An O atom (bonded to 2 Ga and 1 Zn; 3.91 Å from the defect) at interstitial H (charge -1; as a hydroxyl; nearest metals Ga at 2.4 Å, Ga at 2.5 Å, Zn at 2.5 Å, Zn at 3.2 Å and In at 3.4 Å) in low-density non-crystalline InGaZnO4 (mass density 4.75 g/cm³) was studied in r²SCAN (remark: such values missed their lab check; a learned potential made the glass; metals trap two of the electrons, and in HSE06 such forms are almost never as stable as charge +1; includes a lasting rearrangement of the glass), where its quadrupole coupling C_Q of ¹⁷O equals 3.92 MHz and its field-gradient asymmetry η equals 0.70.
Within transition-state theory on r2SCAN+rVV10, isopropoxodimethylaluminium adsorbed on a full inhibitor layer of acetic acid (bound by AcOH + OH* → C2H3O2* + H2O; 3.4 per nm²) on a-SiO2 (4.1 OH/nm²) (in-plane cell area 1.45 nm², pressure of the gas 10 Pa) (remark: not checked against measurements; one patch of a glass that a learned potential made; the slab has a lower form; with estimated vibrations) is found to have a log10 of the equilibrium fractional coverage by the intact molecule, ignoring reactions (250 °C) of -3.0.